We ran r2SCAN on F on O's site next to La on Hf's site in HfSiO4 (I41/amd) (charge 0, Cs symmetry) and found that its d(F–Si) at the defect is 1.642 angstrom and its total spin moment m_spin is 0 Bohr magnetons.

When Sc on Si's site next to vanadium (V, which isn't a vacancy) on Si's site in 4H-SiC (P63mc) (on the quasi-cubic site of Si and the quasi-cubic site of Si, net spin 0 μB at charge 0 and 1 μB at charge -1, in a metastable form at charge 0) is calculated with HSE06 (remark: such values missed their lab check), the luminescence band width at 0 K for capture of an electron by the defect with charge 0 is 0.42 eV and the full width at half maximum of the emission band at 0 K for hole capture at charge -1 is 0.42 eV.

When Mo self-diffusion along the coincidence interface of Mo(110) with Ti(0001) (matched at 15:14 surface cells, rotated by 0.4°, Ti strained by 1.4% and -0.6%) is calculated with r2SCAN (remark: this method missed its lab check; an idealized interface; metastable, as the host can rebuild around the defect), the vacancy formation energy of Mo is 2.75 eV.

We ran harmonic transition-state theory on r2SCAN+rVV10//rev-vdW-DF2 on the loss of one H atom from adsorbed (CH3)3CNH2 to the Rh(111) surface, leaving CH3C(CH2)(CH3)NH2* and H*, at a CH2CHCH2 precoverage of 3.0 per nm² (surface cell area 1.01 nm²) (remark: the same calculation in rev-vdW-DF2 missed its lab check on clean surfaces' barriers; the layer rearranges into a higher form than its reference, and a lower one may exist; the slab's lower magnetic state isn't used; may be too fast, as any rise to the separated fragments isn't counted) and found that its log10 of the forward rate coefficient in s⁻¹ at 200 °C is 4.6, its log10 of the forward rate coefficient in s⁻¹ at 300 °C is 6.0 and its log10 of the forward rate coefficient in s⁻¹ at 400 °C is 6.9.

We ran HSE06 on a complex of an O vacancy and Y on the Hf site in ferroelectric orthorhombic HfO2 (charge 0, spin 1/2, on the O site with 3 Hf at a mean 2.10 Å, about C1 symmetry, nucleus: Hf with 7 O at 2.04 to 2.26 Å, 3.51 Å from the atom with the most spin) (remark: hardly checked against measurements for such a metal; the electron may be partly the host's own; the orbital term is left out, and may be large; the isotropic part lacks core polarization) and found that its smallest-magnitude principal value of the ¹⁷⁷Hf hyperfine tensor is 18.9 MHz, its intermediate-magnitude principal value of the ¹⁷⁷Hf hyperfine tensor is 19.5 MHz and its principal component of A(¹⁷⁷Hf) with the largest absolute value is 20.9 MHz.

When a Zn atom (neighbours O at 1.94, 1.94, 1.94 and 2.11 Å; nearest metal Zn at 2.86 Å; 7.27 Å from the defect) at an O vacancy holding one H (charge 0; as H on metal; the missing O was bonded to 1 Ga and 2 Zn; nearest metals Zn at 1.8 Å, Zn at 2.1 Å, Zn at 2.7 Å, Ga at 2.7 Å and Zn at 2.8 Å) in amorphous oxide of Ga and Zn in the atomic ratio 1:5 is calculated with r2SCAN (remark: not checked against measurements; a learned potential made the glass; the isotropic part lacks core polarization; this form is never the stable one in HSE06), the ⁶⁷Zn Fermi contact coupling constant is 9.6 MHz, the principal ⁶⁷Zn hyperfine coupling constant of smallest magnitude is 8.6 MHz, the ⁶⁷Zn hyperfine principal value (intermediate in magnitude) is 8.9 MHz and the principal ⁶⁷Zn hyperfine coupling constant of largest magnitude is 11.3 MHz.

When the aqueous [Ag(C2H3O2)(OH)]⁻ ion (linear, singlet, ligand bound by 1 carboxyl O; ligand, in any protonation state: acetate) is calculated with B3LYP-D4/C-PCM with no outer waters, the O–H bond length for the most positively charged H is 0.969 angstrom, the zero-point energy is 160.8 kJ/mol and the coordination number of silver is 2.

We ran PBEsol on rescaled r2SCAN geometries on Cl trapped at a vacancy of Nb in NbC (Fm-3m) (remark: not checked against measurements; the small cell strains the interstitial, raising its energy) and found that its log10 of the vacancy concentration per host atom required to trap 50% of the Cl at 100 °C is -74.8, its log10 of the vacancy concentration per host atom required to trap 50% of the Cl at 400 °C is -41.5 and its log10 of the vacancy concentration per host atom required to trap 50% of the Cl at 800 °C is -26.1.